Calculations on a gallium dangling bond back-bonded to three arsenic atoms near the interface of HfO2 with the (110) surface of GaAs (1.0 Å into the GaAs from interface 2, the lower (110) face of GaAs against HfO2, total charge 0, reaction: Ga• + NH3 → Ga-NH2 + H) with HISS + transition-state theory with a kT/h prefactor (remark: one path at one site in one model; the released atom ends up bonded, not free; not checked against measurements) yield a log10 of the ZPE-corrected reverse rate constant in s⁻¹ at 125 °C of -0.4 and a log10 of the ZPE-corrected reverse rate constant in s⁻¹ at 400 °C of 5.3.

Calculations on a threefold-coordinated Si atom with one dangling bond and three O neighbours, near the interface between SiO2 and Si(110) (4.3 Å into the amorphous SiO2 from interface 2, total charge 0, reaction: Si-H + H2O → Si-OH + H2) with r2SCAN + transition-state theory with a kT/h prefactor (remark: one path at one site in one model; may include a change elsewhere in the stack; not checked against measurements) yield a log10 of the ZPE-corrected reverse rate constant in s⁻¹ at 125 °C of -14.6 and a log10 of the ZPE-corrected reverse rate constant in s⁻¹ at 400 °C of -3.1.

Calculations on a Si dangling bond (backed by two Si and one Ge, a centre of the Pb family) near the interface of SiO2/Si0.5Ge0.5(001) strained to Si (0.9 Å into the Si0.5Ge0.5 from interface 1, total charge -1, reaction: Si-H + H in a bond of the channel → bare Si + H2) with r2SCAN + transition-state theory with a kT/h prefactor (remark: one path at one site in one model; the bonds that change differ from those named; the products have a lower arrangement; the same calculation in HSE06 missed its lab check) yield a log10 of the ZPE-corrected reverse rate constant in s⁻¹ at 125 °C of 4.8 and a log10 of the ZPE-corrected reverse rate constant in s⁻¹ at 400 °C of 8.3.

With r2SCAN + transition-state theory with a kT/h prefactor, we obtain for an O vacancy near the interface of SiO2 on the polar faces of 4H-SiC (3.5 Å into the amorphous SiO2 from interface 1, the Si face, (0001), of 4H-SiC against SiO2, total charge +1, reaction: Si-H-Si → Si-Si + H on a nearby anion) (remark: one path at one site in one model; the products have a lower arrangement; not checked against measurements) a log10 of the ZPE-corrected reverse rate constant in s⁻¹ at 125 °C of -4.3 and a log10 of the ZPE-corrected reverse rate constant in s⁻¹ at 400 °C of 3.0.

With HSE06 + transition-state theory with a kT/h prefactor, we obtain for Ge DB with Ge_2O backbonding near the HfO2/Ge(001) interface (0.4 Å into the Ge from interface 2, the lower (001) face of Ge against HfO2, total charge 0, reaction: among the atoms of Ge-H + HF, a step that breaks Ge-H, O-Hf, Hf-O, O-H and Hf-F and forms Ge-F, Hf-O and H-H) (remark: one path at one site in one model; a more direct path may be much lower; an end point may not be fully relaxed; may include a change elsewhere in the stack; more than one step, with one saddle converged; not checked against measurements) a log10 of the ZPE-corrected reverse rate constant in s⁻¹ at 125 °C of 10.0 and a log10 of the ZPE-corrected reverse rate constant in s⁻¹ at 400 °C of 11.4.

With r2SCAN+rVV10 + transition-state theory with a kT/h prefactor, we obtain for a threefold-coordinated Ge atom with one dangling bond and three O neighbours, near the interface between GeO2 and Ge(001) (3.7 Å into the amorphous GeO2 from interface 2, total charge 0, reaction: Ge• + H2O → Ge-OH + H) (remark: one path at one site in one model; the released atom ends up bonded, not free; not checked against measurements) a log10 of the ZPE-corrected reverse rate constant in s⁻¹ at 125 °C of -5.7 and a log10 of the ZPE-corrected reverse rate constant in s⁻¹ at 400 °C of 2.1.

Calculations on a vacant O site near the amorphous SiO2/monolayer MoS2 interface (4.5 Å into the amorphous SiO2 from interface 1, total charge 0, reaction: Si-Si + H2O → Si-OH + H-Si) with RPBE + transition-state theory with a kT/h prefactor (remark: one path at one site in one model; may include a change elsewhere in the stack; the products have a lower arrangement; not checked against measurements) yield a log10 of the ZPE-corrected reverse rate constant in s⁻¹ at 125 °C of -19.8 and a log10 of the ZPE-corrected reverse rate constant in s⁻¹ at 400 °C of -6.2.

Calculations on a regular Al-O bond near the interface of Al2O3 on As-terminated In0.5Ga0.5As(001) (1.0 Å into the amorphous Al2O3 from interface 1, the upper As-terminated (001) face of In0.5Ga0.5As against Al2O3, total charge 0, reaction: Al-O + HCl → Al-Cl + H-O) with r2SCAN+rVV10 + transition-state theory with a kT/h prefactor (remark: one path at one site in one model; the bonds that change differ from those named; an end point may not be fully relaxed; more than one step, with one saddle converged; not checked against measurements) yield a log10 of the ZPE-corrected reverse rate constant in s⁻¹ at 125 °C of -9.3 and a log10 of the ZPE-corrected reverse rate constant in s⁻¹ at 400 °C of 0.0.

Calculations on a germanium dangling bond back-bonded to three germanium atoms near the interface of SiO2 with Ge(001) (0.7 Å into the Ge from interface 1, total charge 0, reaction: Ge• + NH3 → Ge-NH2 + H) with r2SCAN+rVV10 + transition-state theory with a kT/h prefactor (remark: one path at one site in one model; the released atom ends up bonded, not free; the bonds that change differ from those named; the end differs between HSE06 and r2SCAN; not checked against measurements) yield a log10 of the ZPE-corrected reverse rate constant in s⁻¹ at 125 °C of 2.7 and a log10 of the ZPE-corrected reverse rate constant in s⁻¹ at 400 °C of 7.1.